Within DFT (r2SCAN), NiAu2 (space group C2/m) (at 8 GPa) is found to have a density of states within about 0.2 eV of the Fermi level of 0.561 states/eV per atom, a spin polarisation near the Fermi level of -48.17 % and a largest spin moment on one atom of 0.609 μB.
tetragonal GaRh6Mo (space group P4/mmm, no. 123) was studied in optB88-vdW, where its density of states within about 0.2 eV of the Fermi level equals 0.666 states/eV per atom.